Calculated properties

Crystal & Method & Remark & log10 of the rate constant for desorption in s⁻¹ at 200 °C & log10 of the rate constant for desorption in s⁻¹ at 300 °C & log10 of the rate constant for desorption in s⁻¹ at 400 °C \\
\hline
I2 adspecies on the Si termination of TaSi$_2$(10$\bar{1}$2) & detailed balance with unit sticking on r2SCAN+rVV10//rev-vdW-DF2 & the same calculation in rev-vdW-DF2 missed its lab check on binding energies & 8.1 & 9.3 & 10.1 \\
BF$_3$* on Mo(111) & detailed balance with unit sticking on r2SCAN+rVV10//rev-vdW-DF2 & the same calculation in rev-vdW-DF2 missed its lab check on binding energies & 0.9 & 3.6 & 5.4 \\
CpH adsorbed on Al/Ni-terminated NiAl(110) & detailed balance with unit sticking on r2SCAN+rVV10//rev-vdW-DF2 & the same calculation in rev-vdW-DF2 missed its lab check on binding energies & 8.3 & 9.9 & 11.1 \\
CH2CHCHCH2 adsorbed on Ir(111) & detailed balance with unit sticking on r2SCAN+rVV10//rev-vdW-DF2 & the same calculation in rev-vdW-DF2 missed its lab check on binding energies & -10.7 & -5.6 & -2.0 \\